Calculated properties

At the PBEsol + Boltzmann transport level, Al-terminated θ-CuAl2(110) with a flat, clean surface (cut with its top layer 1.35 Å above the next (Al) layer, termination variant 1, 163 Å² surface cell) (remark: the same calculation in r2SCAN missed its lab check on pure metals) shows a diffusivity of surface scattering, 1 - p (0 if perfectly specular) of 0.377, a ⟨Δρ·d⟩ per surface, average over current directions, thick film of 4.70 μΩ cm nm, a resistivity size-effect coefficient per surface, Δρ × t, thick-film limit, transport along [001] of 3.85 μΩ cm nm, a resistivity size-effect coefficient per surface, Δρ × t, thick-film limit, transport along [1-10] of 5.57 μΩ cm nm, a pre-relaxation diffuseness 1 - p of electron scattering (0 if perfectly specular) of 0.418 and a surface-scattering contribution to the resistivity–thickness product per surface, thick-film limit, for fully diffuse scattering (p = 0) of 12.49 μΩ cm nm. At the LAK + Boltzmann transport level, bcc Mo(100) with one adsorbed Ru atom per cell (159 Å² surface cell) (remark: the same calculation in r2SCAN missed its lab check; the bare face reconstructs in this cell) shows a diffusivity of surface scattering, 1 - p (0 if perfectly specular) of 0.749, a thickness-normalised excess resistivity Δρ·d for one surface of a thick film of 10.07 μΩ cm nm, a diffuse-scattering cross-section of a single defect of 18.3 Å² and a rise in ρd above the clean-surface value, normalised to one defect per nm² of 2.46 μΩ cm nm.